Calculated properties

crystal & space group & system & theory & remark & result \\
\hline
Hf2PtGa2 & C2/m & (001) surface, 8.6 Å film & hybrid DFT (HSE06) & doubtful: it includes the strain energy of another functional's geometry & γ$_{surf}$ 1.87 J m-2 \\
NbRu$_{4}$CuAl$_{4}$ & Amm2 & neutral aluminum vacancy (V$_{Al}$) (next to 2 Cu and 6 Ru), 40-site supercell & hybrid DFT (HSE06) & - & density of electronic states g(E) within roughly 0.4 eV on either side of the Fermi level 0.217 states/eV per atom \\
ordered PtSe$_{1.5}$Te$_{0.5}$ & Pm & ultrathin sheet, 1L & HSE12s & - & calculated smallest direct gap 1.521 eV \\
ordered Hf$_{0.4}$Zr$_{0.6}$C & C2/m & substitutional oxygen impurity at the carbon site (O$_{C}$) (next to 4 Hf and 2 Zr), 1 out of 15 & SevenNet-l3i5 (machine-learned potential) & - & energy of substitution -3.94 eV \\
Ba$_{3}$RuCu$_{2}$O$_{9}$ & P$\bar{3}$m1 & neutral ruthenium on the copper site (Ru$_{Cu}$), 30-site supercell & PBEsol+DMFT & - & largest screened d-shell local moment in the paramagnetic phase 1.947 μB; highest instantaneous on-site magnetic moment of the d electrons 2.388 μB \\
Ba$_{2}$Nb$_{2}$O$_{7}$ & Cmc2$_{1}$ & substitutional zirconium impurity at the niobium site (Zr$_{Nb}$) (6-fold site), 1 out of 8 & TASK & - & total magnetic moment per cell 1.017 μB; highest spin moment of any atom 0.482 μB \\
ScPd5Zn4 & P4/mmm & - & SOGGA & - & density of electronic states g(E) within roughly 0.2 eV on either side of the Fermi level 0.337 states/eV per atom \\
antiperovskite Sc$_{3}$InN & Pm$\bar{3}$m & substitutional lutetium impurity at the indium site (Lu$_{In}$), 25% Lu-doped & DFT-PBEsol & doubtful: the average over energy may be far from the value at the Fermi level itself, and can even change the other way & density of electronic states g(E) within roughly 0.4 eV on either side of the Fermi level 0.767 states/eV per atom \\
VCu5Al2 & Pmmm & neutral Cu vacancy (next to 4 Al, 2 Cu and 2 V), 32-atom cell, from the pure elements & hybrid DFT (HSE06) & doubtful: it includes the strain energy of another functional's geometry & defect formation enthalpy ΔH$_{f}$ 0.87 eV \\
BeSiSb$_{2}$ & I$\bar{4}$2d & - & hybrid DFT (HSE06) & - & electron band mass 0.30 m_0 \\
Hf$_{6}$Al$_{2}$N & Fm$\bar{3}$m & (111) facet, 15.0 Å slab & hybrid DFT (HSE06) & - & calculated E$_{gap}$ 0.00 eV \\
Mg$_{2}$Ag$_{2}$In & P4/mbm & - & DFT (r2SCAN) & - & a 7.562 Å; c 3.457 Å; calculated density 6.371 g/cm3; mean nearest-neighbour distance 2.818 Å; closest atom–atom distance 2.787 Å \\
PdNi5PtGe4 & P3m1 & In substituting for Ge (8-fold site), 1 in 12 & rev-vdW-DF2 & - & density of electronic states g(E) within roughly 0.4 eV on either side of the Fermi level 0.541 states/eV per atom \\
A15 Ti$_{3}$Pd & - & substitutional tantalum impurity at the titanium site (Ta$_{Ti}$), 1 out of 24 & r²SCAN+SOC & - & density of electronic states g(E) within roughly 0.4 eV on either side of the Fermi level 1.194 states/eV per atom \\
aluminum trichloride & R$\bar{3}$ & ultrathin sheet, 3 monolayers & HSE06+D3 & - & ionization potential 8.90 eV \\
ordered Mg$_{0.2}$Cd$_{0.8}$S & I$\bar{4}$ & - & LC-ωPBE & - & calculated largest energy gap near the Fermi level 7.396 eV; calculated gap between the highest occupied and lowest unoccupied levels 7.396 eV \\
CaSc$_{4}$Ga$_{5}$ & P4/mmm & (110) facet, 9.5 Å slab & DFT (LDA) & - & work function φ 3.43 eV \\
Sc$_{2}$InN & Cmcm & (001) facet, 9.0 Å slab & hybrid DFT (HSE06) & - & calculated E$_{gap}$ 0.00 eV \\
HfZr$_{2}$Fe$_{7}$Co$_{2}$ & C2 & - & DFT (r2SCAN) & - & formation energy -0.17 eV atom⁻¹ \\
Co$_{7}$Cu$_{3}$ & P3m1 & substitutional lithium impurity at the copper site (Li$_{Cu}$) (site 1 of 3), 16.7% Li-doped & DFT-PBEsol & - & density of electronic states g(E) within roughly 0.4 eV on either side of the Fermi level 0.838 states/eV per atom; spin polarization near E$_{F}$ -45.36 %; total magnetic moment per cell 21.64 μB; highest spin moment of any atom 1.667 μB \\
MgPt$_{2}$Si$_{2}$ & C2/m & (010) facet, 13.7 Å slab & DFT (LDA) & - & density of electronic states g(E) within roughly 0.2 eV on either side of the Fermi level 0.325 states/eV per atom \\
MgHf$_{2}$In$_{3}$ & P4/mmm & (110) facet, 6.6 Å slab & DFT (r2SCAN) & - & calculated E$_{gap}$ 0.00 eV \\
V8Ru & I4/mmm & (101) surface, 8.4 Å film & WC & doubtful: it includes the strain energy of another functional's geometry & γ$_{surf}$ 3.03 J m-2 \\
Ti$_{2}$Ir$_{2}$Co$_{2}$ZnAl & P$\bar{4}$m2 & neutral zinc on the titanium site (Zn$_{Ti}$) (site 1 of 2), 32-atom simulation cell, with respect to the elemental phases & DFT-PBEsol & - & defect formation enthalpy ΔH$_{f}$ 1.37 eV \\
scheelite-type praseodymium orthoarsenate & - & - & DFT (r2SCAN) & - & highest spin moment of any atom 1.929 μB \\
InGa$_{4}$Al$_{3}$As$_{8}$ & Pm & - & DFT (LDA) & - & calculated largest energy gap near the Fermi level 0.588 eV; calculated gap between the highest occupied and lowest unoccupied levels 0.588 eV \\
BaInAs & Pnma & (100) facet, 7.8 Å slab & DFT (LDA) & - & work function φ 3.57 eV \\
PdSiS$_{3}$ & C2/m & - & hybrid DFT (HSE06) & - & strong-absorption edge at α = 10 × 10⁴ cm⁻¹ 3.049 eV; 589 nm reflectivity 22.33 %; real part of the complex refractive index at 589 nm 2.792; absorption index k at 589 nm 0.000; real part of the complex refractive index at 193 nm 2.348; absorption index k at 193 nm 1.067 \\
Zn2SiO5 & Imm2 & B substituting for Si, 1 in 4 & DFT (r2SCAN) & - & a 7.669 Å; b 10.95 Å; c 5.048 Å; mean distance between the dopant and its 4 nearest neighbours 1.477 Å; change in average atomic volume -2.387 % \\
SrTiSi$_{2}$O$_{7}$ & Cmcm & substitutional antimony impurity at the silicon site (Sb$_{Si}$), 1 out of 8 & r²SCAN+rVV10 & - & total magnetic moment per cell 1 μB; highest spin moment of any atom 0.184 μB \\
Cd2ZnSeTe2 & Cmc21 & - & r²SCAN+D3(BJ)-ATM & - & formation energy -0.61 eV atom⁻¹ \\
MoSSe & Pnnm & - & r²SCAN+D3(BJ) & - & formation energy -0.90 eV atom⁻¹ \\